DFT results

[HSE06] rutile TiO2 in P4_2/mnm, #136, oxygen monovacancy, charge 0, spin 1, about C1 symmetry, nucleus: O with 3 Ti at 1.87 to 2.03 Å, 2.03 Å from the atom with the most spin, the lower in isotropic coupling's size of 2 such: isotropic hyperfine parameter a for ¹⁷O = 2.85 MHz, uniaxial hyperfine constant b of the oxygen-17 nucleus (A∥ = a + 2b) = -1.28 MHz, site spin magnetisation (Voronoi-cell integration) = 0.014 electrons, integrated s spin density inside the atomic PAW sphere = -0.001 electrons, p-orbital spin population in the atom's PAW sphere = -0.007 electrons
[r2SCAN] cubic NiSi2 in Fm-3m, #225, freestanding 0.31 nm thick membrane with (111) surface orientation, made, 3 atomic layers, Si termination top and bottom, bulk-truncated d12(Si–Ni) = 0.78 Å (remark: not checked against measurements): excess energy with respect to bulk at 0 K = 0.627 eV atom⁻¹, excess energy per unit nominal surface area at 0 K = 1.20 J/m^2
[transition-state theory on rev-vdW-DF2//r2SCAN+rVV10] amorphous Al2O3 with 7.2 OH per nm², reaction O-H* + MoO2Cl2 → O-MoO2Cl* + HCl at a full inhibitor layer of trichloro(propyl)silane (bound by Si(nPr)Cl3 + H* → SiC3H7Cl2* + HCl; 2.7 per nm²), 1.11 nm² cell, gas at 10 Pa (remark: not checked against measurements; from a constrained structure, not a true saddle; one patch of a glass that a learned potential made; the slab has a lower form; with estimated vibrations): Arrhenius activation energy Ea with the adsorbed state as initial state, T = 400 °C = 1.05 eV, log10 of the rate constant from the adsorbed state in s⁻¹ at 400 °C = 3.6, log10 of the reaction probability at 400 °C = -9.3
[PBE0-D3(BJ)//ωB97X-D3(BJ)] gas-phase dissociative ionization e⁻ + ZrCl3(NEtMe) → ZrCl3 + NEtMe⁺ (rearranged) + 2 e⁻ (remark: not checked against measurements): thermodynamic energy threshold E_thr at 0 K = 9.05 eV
[HSE06] diamond (C), substitutional chlorine: most positive stable charge state = 2 e
[ωB97X-D3(BJ)] gas-phase reaction SiCl3(CH2CH2CH3) + cyclo[NHSiH2NHSiH2] → SiCl2(CH2CH2CH3)(cyclo[NSiH2NHSiH2]) + HCl, second reactant: a molecular model of a silazane ring of two Si; surface modeled: silicon nitride (remark: a structure keeps a stray imaginary mode): entropy of activation at 298 K with respect to the free reactants (singlet channel, 1 bar standard state) = -193.6 J/(mol K), ZPVE term in the enthalpy barrier for the singlet channel with respect to infinitely separated reactants = 5.5 kJ mol⁻¹
[r2SCAN] a-In–Ga–Zn–O with cation ratio In:Ga:Zn = 5:1:6, In atom (bonded to 5 O and 1 H; to 6 O without the defect; 2.30 Å from the defect) at an O vacancy holding one H (charge +1; as H on metal; the missing O was bonded to 4 In; nearest metals In at 1.9 Å, In at 2.3 Å, In at 2.3 Å, In at 2.4 Å and In at 3.8 Å) (remark: not checked against measurements; a learned potential made the glass; without the cell's charged background, about 0.2 eV higher per unit of positive charge; with the core hole its sign may differ): ΔEB(In 1s, initial state) with respect to the pristine-film In average = 0.34 eV, initial-state indium 1s core-electron binding energy minus that of the same atom without the defect = 0.27 eV
[r2SCAN+rVV10] hexagonal MoS2 in P6_3/mmc, #194, 2H, uniaxial tensile stress along [2-1-10] (remark: the structure may change to another form before the highest stress): true tensile stress σ at ε = 15.3% = 17.3 GPa, true tensile stress σ at ε = 15.6% = 17.4 GPa, true tensile stress σ at ε = 15.9% = 17.5 GPa, true tensile stress σ at ε = 16.2% = 17.6 GPa, true tensile stress σ at ε = 16.9% = 17.7 GPa, true tensile stress σ at ε = 17.5% = 17.6 GPa
[HSE06 on r2SCAN geometries] amorphous In-Zn oxide (In:Zn = 1:1), Zn atom (bonded to 4 O; 3.92 Å from the defect) at interstitial H (charge +1; as a hydroxyl; nearest metals Zn at 2.3 Å, Zn at 2.5 Å, In at 2.6 Å, Zn at 2.9 Å and In at 2.9 Å) (remark: such values missed their lab check; a learned potential made the glass): ⁶⁷Zn NMR quadrupolar coupling parameter C_Q = 34.8 MHz
[r2SCAN+rVV10//rev-vdW-DF2] orthorhombic WOI3 in Pnnm, #58 (remark: not checked against measurements; open d shells are described poorly without a U): formation enthalpy at 298 K in the harmonic approximation, referenced to solid W, O2 gas at 1 bar and I2 gas at 1 bar = -0.994 eV atom⁻¹
[r2SCAN] twin boundary on the (201) plane of β-Ga2O3 (remark: from thin grains and few k-points, so it can be tenths of an eV off; may depend on the cell's size): highest occupied level relative to the bulk valence band maximum = 0.28 eV, E_LUL − E_CBM,bulk = -0.01 eV
[LAK on r2SCAN geometries] amorphous InGaZnO4 of low density (5.24 g/cm³), Zn atom (bonded to 4 O; 3.93 Å from the defect) at interstitial H (charge -1; as H on metal; nearest metals In at 1.7 Å, Ga at 3.1 Å, Ga at 3.5 Å, Zn at 3.7 Å and Ga at 3.7 Å) (remark: such values missed their lab check; a learned potential made the glass; usually not the lowest form at this charge): ⁶⁷Zn NMR quadrupolar coupling parameter C_Q = 28.1 MHz
[r2SCAN+rVV10] organosilicate glass (SiCOH) with two methyl groups to three Si (modelled as Si27C18O45H54), reaction Si-O + NH3 → Si-NH2 + H-O of one molecule with one Si-O bond, at one 1.63 Å bond picked for a low product, with the attacked Si bonded to 3 O and 1 C, and the leaving O to 2 Si at an angle of 138° to the bond (remark: this method missed its lab check on reaction energies; the glass is a bond-switching model): free energy change of the reaction at 25 °C with every gaseous species at 1 bar = 0.58 eV, free energy change of the reaction at 400 °C with every gaseous species at 1 bar = 1.19 eV, free energy change of the reaction at 900 °C with every gaseous species at 1 bar = 1.95 eV
[r2SCAN + Landauer transport] O interstitial at the asymmetric Σ33 (-2 -13 5)/(-3 -3 2) grain boundary in bcc Mo (misorientation angle 33.6°), ML-potential energy ranking 8 of 90 (1 = lowest energy), solute loading 0.72 atoms per nm² (remark: this method missed its lab check on pure metals' clean boundaries): excess specific resistance relative to the clean boundary = 0.049 fΩ m², specific resistance (resistance × area) = 0.887 fΩ m², mean probability of electron backscattering into the (-2 -13 5) grain for incidence from that grain = 52.2 %, mean probability of electron backscattering into the (-3 -3 2) grain for incidence from that grain = 51.5 %, G/A (Landauer) = 0.5846 ×10¹⁵ S/m²
[r2SCAN+rVV10] wurtzite-structure ZnO with 66.7% of its cation sites occupied by Mg, (0001) film, εxx = εyy = -3%, single SQS cell (Mg32Zn16O48), single ferroelectric domain (remark: this method missed its lab check): out-of-plane d33,f of a substrate-clamped film = 4.77 pm/V
[ωB97M-V//ωB97X-D3(BJ)] gas-phase dissociation ZrCl(OMe)⁻ → Zr(OMe) + Cl⁻ (remark: not checked against measurements): dissociation energy at 0 K = 2.62 eV